First-principles data

Formula; Symmetry; Functional; Formation enthalpy [eV atom⁻¹]
Nb14WIr; Cmmm; DFT (r2SCAN); -0.12
La-Rh-Al compound La3Rh2Al4; C2/m, #12; DFT (r2SCAN); -0.69
YFeRuB2 (yttrium iron ruthenium boride); I-4m2, #119; DFT (r2SCAN); -0.43
Nb2MnSi2 (niobium manganese silicide); C2/m, #12; DFT (r2SCAN); -0.55
K2V2O5 (potassium vanadium oxide); C2/m, #12; r2SCAN+U; -2.41
TiTa3B4; Pmm2; DFT (r2SCAN); -0.91
Ca-Hg-In compound Ca3Hg2In; P4/mmm, #123; DFT (r2SCAN); -0.60
Ru(Se2O5)(SeO4); Cc, #9; DFT (r2SCAN); -0.71